{"formula": "SnIn2NiO6", "sg": "P-6m2", "case": "(0001) biaxial strain, ε = +3.6%", "xc": "vdW-DF2", "remark": "doubtful: the gap is so narrow that the bands may be crossed or inverted", "computed band gap E_g [eV]": 0.04}
{"formula": "Au4Cr", "sg": "I4/m", "case": "[100] axis strained uniaxially by -0.5%", "xc": "GGA-PBE", "computed band gap E_g [eV]": 0.00}
{"formula": "PbSnCaCl6", "sg": "P312", "case": "(0001) biaxial strain, ε = -2.4%", "xc": "GGA-PBE", "computed band gap E_g [eV]": 3.03}
{"formula": "Mo4SSeTe6", "sg": "P3m1", "case": "(0001) biaxial strain, ε = +0.8%", "xc": "HSE06", "computed band gap E_g [eV]": 0.32}
{"formula": "ReNbS2Se2", "sg": "R3m", "xc": "GGA-PBE", "computed band gap E_g [eV]": 0.00}
{"formula": "NbScN2I2", "sg": "P-6m2", "xc": "rSCAN", "computed band gap E_g [eV]": 0.00}
{"formula": "ordered MgSe0.5S0.5", "sg": "P4/mmm", "xc": "PBE0", "computed band gap E_g [eV]": 3.81}
{"formula": "NbTa3", "sg": "Cmmm", "case": "on the lattice of NbW3", "xc": "r²SCAN+SOC", "computed band gap E_g [eV]": 0.00}